Computed values

Compound, Space group, Case, Method, Remark, Result
Ti5TaIr2, "P-4m2, tetragonal", -, r2SCAN meta-GGA, -, density of states within about 0.4 eV of the Fermi level 1.088 states/eV per atom
Nb3W6Ta2Mo, "Immm, orthorhombic", -, PET-OMat-S (machine-learned potential), -, volume 16.9 Å³ per atom
ordered GeSe0.5Te0.5, "Cm, monoclinic", "(010)-oriented surface, slab thickness = 8.1 Å", HSE06 hybrid DFT, -, ionization potential 5.16 eV
Rb5CuBi2, "R-3m, rhombohedral", -, r2SCAN meta-GGA, doubtful, hole mass (harmonic mean over directions) 1.253 m_e
pyrite-type zinc peroxide, -, "Zn-site Fe (Fe_{Zn}), 12.5% Fe substitution", PBEsol+DMFT, -, largest lasting moment of a d shell in the paramagnet 3.844 μB; largest instantaneous moment of a d shell 3.870 μB
L12 TiPd3, -, "Ti-site W (W_{Ti}), 1/8 substitution", AM05, doubtful: it includes the strain energy of another functional's geometry, substitution energy 3.30 eV
BaI4, "P-1, triclinic", "(100)-oriented surface, slab thickness = 11.5 Å", GGA-PBEsol, -, electron affinity 4.33 eV
GaAl3P3As, "P3m1, trigonal", "(11-20)-oriented surface, slab thickness = 9.7 Å", PET-MAD-S 1.6 (machine-learned potential), -, surface energy 0.83 J/m²
Mg2Pb3S3Se2, "R3m, rhombohedral", "(11-20)-oriented surface, slab thickness = 6.0 Å", GGA-PBEsol, -, electron affinity 4.20 eV
Cs3Ag3P2, "R-3m, rhombohedral", "neutral Cs interstitial (Cs_{i}), pure-element reservoirs, 32-atom supercell", AM05, doubtful: it includes the strain energy of another functional's geometry, defect formation energy 2.26 eV
Ba4PbAt4, "C2/m, monoclinic", -, TM, -, mean electron mass 0.42 electron masses
Sn2Si4C3Ge3, P1, "neutral Si-on-Sn antisite (next to 1 C), 24-atom cell", r2SCAN meta-GGA, -, largest shift of a host atom 0.241 Å